Formula; Case; Theory; Remark; Result
bare (110)-oriented molybdenum surface; Pt atom (bonded to 4 C, and to 4 Mo of the surface) of intact adsorbed Pt(MeCp)Me3, adsorbed at an areal density of 0.89/nm²; RPBE ΔSCF on r2SCAN+rVV10 geometries; "its lab check passed, but had no case like this; partly dissociated, with a bond stretched by over 18%; its calibration, in a metal, may not carry over; less sure for a transition metal in a compound"; E_B(Pt 4f7/2) (E_F = 0, calibrated to one experimental line) 72.71 eV
bare Pt(111); "surface Pt atom (bonded to 9 Pt, and to C of the adsorbate; 0.2 Å above the adsorbate-free surface's top heavy atom) beside the adsorbed product of the step InMe3 → InMe2* + Me*, coverage 0.94 per nm²"; PBEsol ΔSCF on r2SCAN+rVV10 geometries; "its lab check passed, but had no case like this; the program warned about the relaxation's electronic state; the product may have lower forms"; "E_B(Pt 4f7/2) (E_F = 0, calibrated to one experimental line) 71.41 eV; E_B(Pt 4f7/2) − E_B(substrate Pt 4f7/2) 0.35 eV"
bare, unpassivated (110) NiAl; "Pt atom (in a molecule with no bond to the surface; bonded to 8 C) of intact adsorbed Pt(MeCp)Me3, adsorbed at an areal density of 1.08/nm²"; RPBE ΔSCF on r2SCAN+rVV10 geometries; "its lab check passed, but had no case like this; its calibration, in a metal, may not carry over; a charge-transfer final state, so the main line may lie higher; less sure for a transition metal in a compound"; E_B(Pt 4f7/2) (E_F = 0, calibrated to one experimental line) 73.32 eV